Computed values

Calculations on one triplet O2 molecule in densified form of amorphous SiO2 (at one cell's bottleneck, in a ring of 10 Si and 10 O atoms, centred 1.96 Å from the nearest atom of the undisturbed glass, closest contact O to O 2.38 Å) with r2SCAN+rVV10 (remark: the glass is a bond-switching model; the search can miss sites where the gas takes an electron or reacts) yield a hop length of 6.1 Å, a max. net displacement of a matrix atom in the diffusion jump of 0.3 Å, a diffusion barrier of that individual hop from its less stable site, with coarser settings of 0.90 eV and an E_TS − E(deeper site) for that single hop at coarser settings of 1.27 eV.